r²SCAN+rVV10 run on I-adsorbed InP(110) (θ = 8.2 I/nm², initially adsorbate-free surface), periodic surface cell, 1.47 nm² in area (remark: a rebuilt layer, which a real surface needn't reach; from a provisional projection) finished: average In-P back-bond ICOHP before surface modification (bonds that stay intact, surface In that receives 1 added I) = -4.62 eV, mean ICOHP of the intact In–P back bonds after modification, for surface In bonded to 1 added I = -4.33 eV